formula	space group	case	method	remark	result
LiNbO2	P63/mmc	temperature: 300, grain: 20	r²SCAN	-	lattice thermal conductivity along [001] at room temperature obtained by solving the BTE with r2SCAN force constants 5.45 W/mK
rhombohedral MgSi2H2Br2	R-3m	temperature: 300, mass of: Si, mass: 118.7	Boltzmann equation in r²SCAN+rVV10, with Si's mass set to 118.7	-	Tr(κph)/3 at room temperature from the phonon Boltzmann equation at the r2SCAN level, with one atomic species assigned a different mass 3.94 W/mK; largest eigenvalue of κ_lat (r2SCAN, phonon BTE, T = 300 K, one element's mass altered) 5.41 W/mK; r2SCAN BTE isotope-pure κph at room temperature, averaged over directions, with one element assigned a different mass 3.99 W/mK; mean phonon Γ/ω at room temperature (r2SCAN BTE, atomic mass of one species altered) 4.40 %; share of κ_lat due to interband phonon tunnelling at room temperature (r2SCAN, Boltzmann equation, mass substitution on one element) 8.00 %; r2SCAN BTE 4ph share of heat-carrying phonon scattering at room temperature with mass substitution on one element 16.0 %
orthorhombic Ag2ScInS4	Imma	-	HSE	-	magnetization M 0.00 μB per atom
MgTi3Pt4Ge4	P-43m	-	r²SCAN	-	shear modulus 43.8 GPa; Young's modulus of elasticity 120 GPa
monoclinic MgHf3S6	C2/m	-	r²SCAN+rVV10	-	633 nm reflectivity contrast between light polarizations 14 points; average interband ε2 from 800 to 2500 nm 0.3; mean absorption cross section per unit volume of a small sphere in water at wavelengths from 700 to 1350 nm 20.3 μm² per μm³; mean absorption cross section per unit volume of a small sphere in water at wavelengths from 400 to 700 nm 3.5 μm² per μm³
orthorhombic TbScGeSiH2	Amm2	-	r²SCAN	4f levels left out	calculated energy band gap 0.00 eV
orthorhombic MgMnV(BO3)2	Pnn2	-	r²SCAN	-	bulk modulus B0 140 GPa
triclinic gallium orthovanadate	P-1	gap: G0W0, wavelength: 193, period: 100, width: 30, height: 150	Meep, on r²SCAN with the gap of G0W0 from r²SCAN	-	polarization extinction ratio (PER) of the wire grid at 193 nm 49.9 dB; wire-grid transmittance T at λ = 193 nm 28 %
orthorhombic CsGeBi	C222_1	(1 1 0) slab	r²SCAN	-	surface energy γ 0.16 J/m^2
tetragonal ZnSb2	I4_1/amd	-	r²SCAN	-	Λ at κ_cum/κL = 0.5 (r2SCAN phonon BTE, 300 K) 144.7 nm; 4-phonon to total scattering rate ratio for heat-carrying modes (phonon BTE, r2SCAN, 300 K) 15.2 %
monoclinic Tl2PdAs4Se8	C2/c	(2 0 -1) slab	r²SCAN+rVV10	may be polar	surface energy γ 0.31 J/m^2
orthorhombic MgMnS2	Pmn2_1	-	r²SCAN+rVV10	-	magnetization M 0.00 μB per atom
monoclinic InAl2Sb3	Cc	-	r²SCAN	-	r2SCAN electron-phonon coupling constant λ at a doping of 0.05 holes per atom 0.25; logarithmic average phonon frequency ω_log at 0.05 holes per atom in r2SCAN 13.5 meV; superconducting Tc from an anisotropic r2SCAN calculation at a hole concentration of 0.05 per atom 0.0 K; SC transition temperature (r2SCAN, hole-doped, 0.05 h⁺/atom) 0.0 K
trigonal LiNb5C4O2	P-3m1	-	r²SCAN	-	bulk modulus B0 211 GPa
TaFeCo4	P3m1	-	r²SCAN	-	calculated energy band gap 0.00 eV
orthorhombic MgSb2	Pna2_1	-	r²SCAN+rVV10	-	calculated energy band gap 1.15 eV